Calculated properties

DFT (PBEsol) gives a sheet of WMoS4 (+6% uniaxial strain in its plane, at right angles to a shortest lattice vector) a lowest optical phonon frequency at Γ (imaginary shown as negative) of 130.6 cm-1.

rev-vdW-DF2 gives Ge<sub>4</sub>S<sub>2</sub>SeTe in Pm, No. 6 a hole eff. mass (directional harmonic avg.) of 0.647 m_e.

PET-OMat-S (machine-learned potential) gives AlCoPtNi in Pmmm, No. 47 (-1% [001] uniaxial strain) a volume per atom of 12.6 A^3/atom.

r2SCAN meta-GGA predicts that SnGeN<sub>2</sub> in Ima2, No. 46 (-2.25% equibiaxial strain in (001), other strain components zero) has a hole eff. mass (directional harmonic avg.) of 0.527 m_e, an E(ε) − E(0) of 13.53 meV atom⁻¹ and a half-trace of the in-plane stress tensor (compression negative) of -6.879 GPa.

DFT (PBEsol) predicts that CoNi<sub>5</sub>Cu<sub>2</sub>Al<sub>8</sub> in Cmmm, No. 65 has a ρ<sub>calc</sub> of 6.046 g/cc, an average nearest-neighbor distance of 2.483 Å, an a-axis length of 5.756 Å, a cell length b of 8.143 Å, a lattice constant c of 8.149 Å and an average distance from the Co site to its 14 nearest neighbors of 2.651 Å.

DFT (PBEsol) gives Pd<sub>3</sub>Ru<sub>2</sub>PtSi<sub>3</sub> in Amm2, No. 38 (-1% (001) biaxial strain) a volume per atom of 13.8 A^3/atom.

vdW-DF predicts that Li<sub>2</sub>Mn<sub>3</sub>TaO<sub>8</sub> in C2/m, No. 12 has a calculated energy gap of 0.00 eV.

MACE-MPA-0 (machine-learned potential) predicts that Hf<sub>2</sub>P in P-62m, No. 189 (+3% equibiaxial strain in (0001), other strain components zero) has an E(ε) − E(0) of 31.72 meV atom⁻¹ and a half-trace of the in-plane stress tensor (compression negative) of 8.740 GPa.